Relaxed structures from a DFT study of Mo substituting for Ti at the (131) twin boundary in C54 TiSi2

They can include metastable forms and reference structures, such as a clean host or a free molecule. Learned potentials proposed many of the starting structures, and made any amorphous part.

A bicrystal and its third vector (MoSi96Ti47), relaxed in r2SCAN:
144
Lattice="6.2637 7.4844 0.0076 -3.5063 7.4844 0.0001 0.0209 0.0103 27.4374" pbc="T T T"
Ti 1.401 2.965 0.413
Si 0.338 5.358 0.397
Si -0.902 8.063 0.449
Si 3.983 8.062 0.449
Ti 2.78 10.449 0.413
Si 1.716 12.842 0.405
Si 0.209 0.776 0.931
Si 1.586 8.261 0.931
Ti -2.14 5.872 0.958
Ti 2.745 5.872 0.967
Si -1.057 3.393 1.117
Si 0.322 10.876 1.124
Ti 0.248 6.973 2.621
Ti 5.133 6.974 2.627
Si 1.449 4.502 2.737
Si -0.925 9.432 2.673
Si 3.959 9.432 2.672
Si 2.828 11.985 2.735
Ti 0.146 2.375 3.231
Si -1.001 4.83 3.227
Si 3.885 4.829 3.234
Ti 1.525 9.86 3.239
Si -2.2 7.368 3.293
Si 2.686 7.369 3.301
Ti 2.598 3.516 4.994
Si 1.42 5.99 4.972
Si 0.265 8.519 5.018
Si 5.151 8.519 5.019
Ti 3.975 11 4.994
Si 2.799 13.475 4.971
Ti -1.025 6.381 5.536
Ti 3.86 6.38 5.542
Si -2.181 8.853 5.512
Si 2.703 8.852 5.512
Si 0.154 3.9 5.568
Si 1.534 11.385 5.574
Si -1.124 2.497 7.21
Si 0.255 9.983 7.22
Si -2.292 5.038 7.294
Si 2.593 5.039 7.302
Ti -3.452 7.51 7.272
Ti 1.433 7.512 7.276
Ti 1.316 2.897 7.84
Si 0.147 5.38 7.798
Ti 2.695 10.382 7.843
Si 1.522 12.864 7.802
Si -1.011 7.905 7.872
Si 3.875 7.901 7.87
Ti -1.122 4.025 9.528
Si -2.28 6.506 9.522
Si 2.604 6.51 9.534
Ti 0.254 11.513 9.544
Si 0.028 1.538 9.554
Si 1.406 9.021 9.561
Si 1.319 4.415 10.124
Ti 5.041 6.883 10.15
Si -1.051 9.379 10.065
Si 3.84 9.377 10.061
Si 2.704 11.901 10.124
Ti 0.156 6.888 10.152
Si 0.063 3.108 11.837
Ti -2.244 8.06 11.931
Ti 2.647 8.08 11.93
Si 1.437 10.6 11.863
Si -1.119 5.603 11.966
Si 3.76 5.606 11.953
Si 0.208 8.539 12.181
Si 5.099 8.534 12.169
Si 2.722 13.284 12.244
Si 1.355 5.805 12.295
Ti 2.486 3.43 12.369
Ti 3.869 10.919 12.365
Si 1.075 2.154 14.131
Ti 0.008 4.541 14.119
Si 2.449 9.632 14.146
Mo 1.401 12.063 14.117
Si -1.196 6.912 14.158
Si 3.676 6.936 14.162
Si 1.204 6.726 14.634
Si 2.586 14.255 14.597
Ti 0.045 9.11 14.676
Ti 4.923 9.121 14.668
Si 2.484 4.108 14.844
Si 3.841 11.587 14.844
Ti -2.34 8.006 16.341
Ti 2.544 8.011 16.34
Si -0.03 2.992 16.441
Si -1.17 5.554 16.381
Si 3.729 5.563 16.404
Si 1.353 10.478 16.451
Ti 1.277 5.128 16.94
Si -1.094 10.155 16.93
Si 3.798 10.162 16.938
Si 0.106 7.617 17.01
Si 4.996 7.622 17.003
Ti 2.654 12.608 16.972
Si -0.002 1.516 18.672
Ti -1.179 3.986 18.694
Si -2.352 6.47 18.725
Si 2.528 6.468 18.728
Si 1.375 8.997 18.682
Ti 0.204 11.476 18.689
Si 0.092 6.132 19.213
Si 4.979 6.137 19.229
Ti -1.065 8.609 19.248
Ti 3.82 8.608 19.246
Si 1.265 3.606 19.285
Si 2.643 11.087 19.293
Si 2.542 5.009 20.926
Si 3.92 12.492 20.928
Ti 1.364 7.479 20.969
Ti 6.249 7.48 20.982
Si 5.085 9.949 21.012
Si 0.202 9.953 21.007
Si 1.268 2.124 21.515
Ti 0.101 4.607 21.54
Si 2.646 9.607 21.518
Si -1.076 7.088 21.577
Si 3.807 7.087 21.585
Ti 1.48 12.092 21.55
Ti 2.542 3.479 23.24
Si 0.195 8.483 23.247
Si 5.08 8.483 23.248
Ti 3.92 10.962 23.242
Si 1.389 5.964 23.273
Si 2.769 13.449 23.274
Si 0.097 3.09 23.831
Si -1.044 5.608 23.766
Si 3.841 5.608 23.774
Si 1.475 10.573 23.84
Ti -2.242 8.103 23.869
Ti 2.643 8.102 23.87
Si 1.366 4.397 25.549
Si 2.745 11.881 25.55
Ti 0.148 6.93 25.616
Ti 5.033 6.93 25.624
Si -0.956 9.391 25.681
Si 3.929 9.39 25.683
Si -2.306 6.456 25.897
Si 2.579 6.455 25.905
Si 0.078 1.704 26.005
Si 1.456 9.189 26.012
Ti -1.057 4.08 26.088
Ti 0.321 11.564 26.095
